DFT results

Within Boltzmann equation in r2SCAN, MgZn$_{7}$O$_{8}$ [#8] is found to have an anisotropy factor κ$_{lat}$(max)/κ$_{lat}$(min) at room temperature from the BTE with the r2SCAN meta-GGA of 1.09, a lowest principal lattice thermal conductivity at room temperature from the phonon Boltzmann equation with r2SCAN force constants of 26.10 W m-1 K-1, a mean phonon Γ/ω at room temperature (r2SCAN BTE) of 0.91 % and an orientationally averaged κ$_{lat}$ at room temperature from r2SCAN of 27.3 W m-1 K-1.
Within a thermal average over PBEsol's bands (fitted to HSE06's, with spin-orbit coupling), Rb$_{3}$Au$_{3}$As$_{2}$ [#166] is found to have a valence-band conductivity effective mass based on HSE06 bands of 0.811 m₀.